First-principles data

Task: estimate the RPBE//rev-vdW-DF2 result for CH₃CHNCH₃* → CH₃CNCH₃* + H* on Al/Rh-terminated RhAl(110).
Answer: intrinsic activation energy of the surface step, from the adsorbed reactant 0.21 eV and TS energy vs. gas-phase reactant 0.26 eV